Formula  Space group  System  Functional  Result
Zn3BN3  P63/m  -  r²SCAN  crystallographic density Dx 4.86 g/cc; energy above the lowest-energy combination of other phases 46 meV per atom; cohesive energy of the solid 3.94 eV per atom
AlZrMoS5  R3m, No. 160  without spin polarization  r2SCAN+rVV10  crystallographic density Dx 3.96 g/cc; cohesive energy of the solid 5.23 eV per atom; DOS at the Fermi level 0.315 per eV per atom
K4CaCr3F12  R-3, No. 148  -  r2SCAN+rVV10  crystallographic density Dx 3.26 g/cc; energy above the lowest-energy combination of other phases 91 meV per atom; cohesive energy of the solid 4.50 eV per atom
Sr2SnWO6  R-3, No. 148  -  r2SCAN+rVV10  crystallographic density Dx 6.90 g/cc; energy above the lowest-energy combination of other phases 45 meV per atom; cohesive energy of the solid 5.97 eV per atom; DOS at the Fermi level 0.01 per eV per atom
AlHfVO6  Pna21  -  r2SCAN+rVV10  crystallographic density Dx 6.70 g/cc; energy above the lowest-energy combination of other phases 6 meV per atom; cohesive energy of the solid 6.82 eV per atom
FeGe  Cmcm, No. 63  -  r²SCAN  crystallographic density Dx 7.12 g/cc; energy above the lowest-energy combination of other phases 170 meV per atom; cohesive energy of the solid 4.15 eV per atom; DOS at the Fermi level 0.57 per eV per atom
AgSn4As3  P-43m, No. 215  -  r2SCAN+rVV10  crystallographic density Dx 5.56 g/cc; energy above the lowest-energy combination of other phases 140 meV per atom; cohesive energy of the solid 3.21 eV per atom; DOS at the Fermi level 0.05 per eV per atom
BeGeAs2  I-42d, No. 122  -  r2SCAN+rVV10  crystallographic density Dx 4.90 g/cc; energy above the lowest-energy combination of other phases -66 meV per atom; cohesive energy of the solid 3.76 eV per atom
HfWC2  P63/mmc, No. 194  -  r²SCAN  crystallographic density Dx 14.35 g/cc; energy above the lowest-energy combination of other phases 18 meV per atom; cohesive energy of the solid 8.00 eV per atom; DOS at the Fermi level 0.03 per eV per atom
Mg4BeSi5F30  P1  -  r²SCAN  crystallographic density Dx 3.07 g/cc; energy above the lowest-energy combination of other phases 26 meV per atom; cohesive energy of the solid 5.06 eV per atom
Cu2Se3  Pnnm  -  r2SCAN+rVV10  crystallographic density Dx 5.96 g/cc; energy above the lowest-energy combination of other phases 41 meV per atom; cohesive energy of the solid 3.40 eV per atom; DOS at the Fermi level 0.55 per eV per atom
Sc2Ge2Te5  C2/m  -  r2SCAN+rVV10  crystallographic density Dx 5.60 g/cc; energy above the lowest-energy combination of other phases 52 meV per atom; cohesive energy of the solid 4.01 eV per atom